DFT results

Task: estimate the hybrid DFT (HSE06) result for SnZn2As2Se (space group I-4m2).
Answer: calculated E_g^dir 0.96 eV

Q: What does r2SCAN+rVV10 give for Sn2MgTe3 (space group P-3m1)?
A: The calculated density is 5.94 g/cm3, the energy relative to competing phases is 40 meV atom⁻¹ and the cohesive energy is 3.20 eV/atom.